Calculated properties

atomic H adsorbed on Ir(111) precovered with 3.9 CH per nm², 1.03 nm² cell by r2SCAN+rVV10//rev-vdW-DF2 (remark: the same calculation in rev-vdW-DF2 missed its lab check on clean surfaces) => formation energy (against H2(g)) -0.55 eV, change in adsorption energy from the clean surface (positive if weaker) 0.07 eV
bare Ru(0001), reaction Hf(NEtMe)4 → Hf(NEtMe)3* + NEtMe* (Hf(NEtMe)4 = tetrakis(ethylmethylamido)hafnium) at a full inhibitor layer of ethanol (bound by EtOH → C2H5O* + ½ H2; 5.7 per nm²), less one molecule per cell,, 1.57 nm² cell by rev-vdW-DF2//r2SCAN+rVV10 (remark: not checked against measurements; a product has no bond to the surface, and might desorb; includes a rearrangement of the surface; the inhibitors move aside, over an unknown barrier) => reaction energy (from the separated reactants to the adsorbed products) -0.99 eV
baddeleyite-type hafnium oxide, Mn_Hf defect, total magnetization (μB): 3 for q = 0, 4 for q = -1 by HSE06 (remark: such values missed their lab check) => relaxation energy (charge 0, from the geometry of charge -1) 1.21 eV, Huang Rhys factor (charge 0, from the geometry of charge -1) 28, effective phonon energy (charge 0, along the 0/-1 configuration coordinate) 38 meV, relaxation energy (charge -1, from the geometry of charge 0) 1.37 eV, Huang Rhys factor (charge -1, from the geometry of charge 0) 33, effective phonon energy (charge -1, along the 0/-1 configuration coordinate) 36 meV
the reaction Mo(OH)Cl4* → MoOCl4* + H* on Mo(110) by RPBE//rev-vdW-DF2 (remark: this method puts whole depositions too far uphill) => reaction energy (each species adsorbed separately) -0.91 eV
Zn2SnO4 (P4122), Ca on Sn's site by DD-RSH-CAM => lowest stable charge -2 e
(2×1) Ge(100) with one hydrogen atom chemisorbed on each atom of the surface dimers, etch step (*Ge)2(*GeH)GeH + HCl(g) → (*Ge)2GeHCl + *GeH2 (HCl breaking the Ge-Ge dimer bond), simulation box with 1.28 nm² in-plane area by HSE06-D3(BJ)//r2SCAN+rVV10 with a ωB97M-V cluster correction (remark: r2SCAN+rVV10 missed its lab check on barriers; a lower path may exist) => activation barrier (from the adsorbed state) 1.61 eV, transition-state energy (relative to the separated reactants) 1.46 eV, reverse barrier 2.07 eV, overall barrier (largest rise from any state to a later one) 1.61 eV
HCl* dissociation to Cl* and H* on the Al/Sc-terminated Al₃Sc(111) surface by r2SCAN+rVV10//rev-vdW-DF2 (remark: not checked against measurements) => reaction energy (each species adsorbed separately) -1.91 eV
gas-phase oxidative-addition pathway from Ru(CO)₃ + SiH₄ to RuH(SiH₃)(CO)₃ by PW6B95-D3(BJ)//ωB97X-D3(BJ) (remark: the same calculation in ωB97M-V missed its lab check on transition metals' reaction enthalpies) => reaction enthalpy at 298 K -152.3 kJ/mol
a-Al₂O₃ (7.2 OH/nm²), reaction Mo(cht)(CO)3 → Mo(cht)(CO)2* + CO (Mo(cht)(CO)3 = tricarbonyl(cycloheptatriene)molybdenum) at a full inhibitor layer of acetic acid (bound by AcOH + OH* → C2H3O2* + H2O; 5.4 per nm²), less one molecule per cell,, surface cell area 1.11 nm², p = 10 Pa by transition-state theory on HSE06-D3(BJ)//r2SCAN+rVV10 (remark: not checked against measurements; a spectator ligand has slipped on or left its metal; one patch of a glass that a learned potential made; the reference layer relaxed to a lower form; the slab has a lower form; with estimated vibrations) => log10 of the net rate per site in s⁻¹, ignoring competing reactions (150 °C) -26.3, log10 of the net rate per site in s⁻¹, ignoring competing reactions (250 °C) -21.7, log10 of the net rate per site in s⁻¹, ignoring competing reactions (350 °C) -18.6
Cu_3 cluster adsorbed on Ag(111), adsorption only, no surface reaction by r2SCAN+rVV10 (remark: this method missed its lab check) => energy of the heaped or upright form less the flat-lying form 0.84 eV
nonpolar orthorhombic Pbcn polymorph of HfO₂ at cation fractions of 3.12% Gd and 3.12% Nb, zero pressure, one Hf₃₀GdNbO₆₄ SQS by r2SCAN+rVV10 => mean Bader charge of Gd 2.23 e, mean Bader charge of Hf 2.74 e, mean Bader charge of Nb 2.90 e, mean Bader charge of O -1.36 e
Si–N bond rupture upon H₂SO₄ attack on the silicon nitride model compound SiF₃-NHSiH₃ in aqueous media, 3 additional explicit water molecules, 1 M preassociated etchant, associative pathway by ωB97M-V/SMD//B3LYP-D4 (remark: this method missed its lab check) => electronic energy of the reactant complex relative to the separated reactants -28.9 kJ/mol, electronic energy of the first transition state relative to the separated reactants (Si-O forms) -26.2 kJ/mol, electronic energy of the first intermediate relative to the separated reactants (adduct) -35.6 kJ/mol, electronic energy of the second transition state relative to the separated reactants (H transfer) -24.9 kJ/mol, electronic energy of the second intermediate relative to the separated reactants (adduct) -70.2 kJ/mol, electronic energy of the product complex relative to the separated reactants -103.4 kJ/mol
reaction of gaseous MoF₅ with 13/12 Si₃H₈(g) to give solid MoSi₂, 5/4 SiF₄(g) and 13/3 H₂(g) by ωB97M-V with measured sublimation enthalpies and rev-vdW-DF2's formation energy of the solid (remark: this method missed its lab check) => reaction enthalpy at 298 K -9.41 eV
amorphous In2O3, O atom (bonded to 3 In; 3.18 Å from the defect) at an O vacancy holding two H (charge +2; as one H on metal and a hydroxyl; the missing O was bonded to 4 In; nearest metals In at 1.9 Å, In at 2.2 Å, In at 2.3 Å, In at 2.5 Å and In at 3.7 Å) by r²SCAN (remark: not checked against measurements; a learned potential made the glass; without the cell's charged background, about 0.2 eV higher per unit of positive charge; with the core hole its sign may differ) => initial-state O 1s binding-energy shift (relative to its element's mean in the defect-free film) -0.03 eV, initial-state O 1s binding-energy shift (relative to the same atom without the defect) 0.15 eV
RhCl(PF₃)₂* + AlCl₂* -> Rh(PF₃)₂* + AlCl₃* on Al/Rh-terminated RhAl (110) by harmonic transition-state theory on RPBE//rev-vdW-DF2 (remark: a lower minimum lies just before the saddle) => log10 of the forward rate constant in s⁻¹ (200 °C, per site at unit coverages) 11.4, log10 of the forward rate constant in s⁻¹ (300 °C, per site at unit coverages) 11.5, log10 of the forward rate constant in s⁻¹ (400 °C, per site at unit coverages) 11.6
clean amorphous InGaZnO₄, C atom (in C2H8NSi; bonded to 3 H and N; C-N 1.48 Å) of reacted SiH3(NMe2) (split into C2H8NSi (on O and Zn) and H (on Ga)), coverage 0.86 × 10¹⁴ cm⁻² by HSE06 ΔSCF on r2SCAN+rVV10 geometries (remark: its lab check passed, but had no case like this; one small patch, and a learned potential made the glass; other products may be lower) => core-level C 1s binding energy (from the vacuum level of the adsorbate-free surface, calibrated to one measured line) 292.19 eV